HSE06 gives O-vacancy defect near the interface between SiO$_{2}$ and Si(111) (3.3 Å from interface 1 in a-SiO$_{2}$, coordinated by 2 Si) (remark: one site in one model; shallow levels aren't counted) a stable charge state throughout the Si band gap of 0.00 e.